We ran LDA on Mg1 Na4 Se8 Si2 Zn1 (Amm2, #38) (remark: doubtful: it includes the strain energy of another functional's geometry) and found that its ΔH_mix relative to MgNa2SiSe4 (I-42m) and ZnNa2SiSe4 (I-42m) is 1.922 meV atom⁻¹.